HSE run on K2NaSbO4 [I-4], (100) surface, 15.3 Å film finished: calculated min. direct gap = 4.178 eV
r²SCAN run on YMg2 [I4_1/amd], (001) surface, 6.9 Å slab finished: γ_surf = 0.86 J m⁻²
PET-OMat-S (machine-learned potential) run on InTi2N [R-3m], tin-on-indium substitution (Sn_In), substituted fraction x = 1/7 finished: substitutional energy = -0.01 eV
LDA run on Au3Sb2 [R-3m] finished: electronic density of states near the Fermi level (within about 0.2 eV) = 0.434 states/eV per atom
r²SCAN run on ordered ZrSe0.5S0.5 [Pc] finished: crystal density = 6.401 g cm⁻³, mean nearest-neighbour distance = 2.673 Å, a-axis lattice constant = 4.982 Å, lattice parameter b = 4.981 Å, length of lattice vector c = 6.622 Å, conventional unit cell angle β = 112.1 degrees
HSE run on CdK2SbH [P2_1/m], (100) surface, 14.1 Å slab finished: electron affinity = 0.94 eV
r²SCAN run on SnSi2 [Pm], neutral Sn vacancy (site 1 of 4), 24-atom cell (remark: doubtful: a label or description may not fit the structure that was computed) finished: mean radial shift ⟨Δr⟩ of the defect's first neighbours (negative if inward) = -0.831 Å
GGA-PBEsol run on Ir3RuCa2Si4 [P-4m2], neutral native ruthenium interstitial (Ru_i), 40-atom host supercell finished: electronic density of states near the Fermi level (within about 0.4 eV) = 0.409 states/eV per atom
rev-vdW-DF2+U run on CuFeK2C6N6 [P-1] finished: max. atomic spin moment ms = 0.717 μ_B
r²SCAN run on Rh5FeTi2B2 [P4/mbm], palladium-on-rhodium substitution (Pd_Rh) (14-fold site), substituted fraction x = 1/20 (remark: doubtful) finished: spin polarization near EF = -22.51 %, total magnetic moment per cell = 17.57 μ_B
r²SCAN+SOC run on AuCu2Zn [P4/mmm], In substituting for Zn, 1 in 8 finished: electronic density of states near the Fermi level (within about 0.4 eV) = 0.296 states/eV per atom
r²SCAN+rVV10 run on Al6Cu3Co [P3m1], mercury-on-aluminum substitution (Hg_Al) (site 6 of 6), substituted fraction x = 1/18 (remark: doubtful) finished: substitutional energy = 1.03 eV
HSE run on Sn3Cu4Au [Pmm2], neutral tin vacancy (V_Sn) (site 1 of 3), 32-atom host supercell finished: electronic density of states near the Fermi level (within about 0.4 eV) = 0.352 states/eV per atom
r²SCAN run on Al5InP3Sb3 [P3m1] finished: a-axis lattice constant = 4.151 Å, length of lattice vector c = 20.56 Å
MACE-MPA-0+D3(BJ) (machine-learned potential) run on tetradymite-type Bi2Te2Se [R-3m], O substituting for Se, 1 in 7 finished: substitutional energy = -0.26 eV
HSE run on RhWTi2, film with its surfaces parallel to the (110) planes, ca. 9 Å thick, outermost titanium exchanged for zirconium finished: calculated energy band gap = 0.00 eV
GGA-PBEsol run on Zr2VCN2 [Imm2], (010) surface, 4.5 Å film finished: electronic density of states near the Fermi level (within about 0.2 eV) = 0.562 states/eV per atom
GGA-PBEsol run on Au6La5Sr [Cmmm] finished: electronic density of states near the Fermi level (within about 0.4 eV) = 0.856 states/eV per atom, arithmetic mean of the Voigt and Reuss shear moduli = 20.32 GPa, VRH-averaged elastic modulus E = 55.51 GPa, Hill-averaged Poisson ratio = 0.366, polycrystalline longitudinal sound velocity = 3.027 km/s, aggregate shear-wave velocity VS = 1.391 km/s
r²SCAN+rVV10 run on FePdNi6 [P-6m2], Mn substituting for Ni (site 1 of 2), 1 in 18 finished: electronic density of states near the Fermi level (within about 0.4 eV) = 0.925 states/eV per atom, spin polarization near EF = -67.14 %, total magnetic moment per cell = 26.27 μ_B, max. atomic spin moment ms = 3.673 μ_B
r²SCAN run on Sn4Cu3AuSr2 [P-4m2], neutral tin vacancy (V_Sn) (site 1 of 3), 30-atom host supercell finished: mean radial shift ⟨Δr⟩ of the defect's first neighbours (negative if inward) = 0.053 Å, maximum change in position of a host atom = 0.116 Å
r²SCAN run on Pb2Si2GeC3 [Amm2] finished: calculated energy band gap = 0.00 eV
r²SCAN run on Cu2Au [I4/mmm], silver-on-gold substitution (Ag_Au), 6.25% Ag doping finished: electronic density of states near the Fermi level (within about 0.4 eV) = 0.298 states/eV per atom
PBEsol+D3(BJ) run on Ba2F2BrI [P4mm], sulfur-on-bromine substitution (S_Br), substituted fraction x = 1/4 (remark: doubtful: it includes the strain energy of another functional's geometry) finished: substitutional energy = 3.10 eV
GGA-PBEsol run on Au2In3Sb5 [C2/m] finished: formation energy from the elements = -0.03 eV/atom